According to DFT-HSE06, YSCl (Pmmn) has a computed smallest valence-to-conduction band separation at the same k-point of 3.91 eV.
According to HSE06+D3, CuS3TlZr (Cmcm) has a volume per atom of 20 Å^3/atom.